Task: estimate the r²SCAN result for BiRuS (Pbca, orthorhombic).
Answer: shear modulus 83 GPa and Young's modulus 205 GPa

Task: estimate the r²SCAN result for Zr<sub>3</sub>Al<sub>8</sub>C<sub>8</sub>S<sub>2</sub> (P-3m1, trigonal).
Answer: volume 13.5 Å³ per atom

Task: estimate the RPBE result for the (0001) surface of Mg2Ti3Pt23 (R-3m) (slab: large).
Answer: adsorption energy of H by RPBE -0.28 eV, adsorption energy of OH by RPBE 1.15 eV and adsorption energy of H less that of OH by RPBE -1.43 eV

Task: estimate the r2SCAN+rVV10 result for Sb<sub>6</sub>As<sub>8</sub>Te<sub>21</sub> (P31c, trigonal) (no spin).
Answer: formation energy -0.03 eV per atom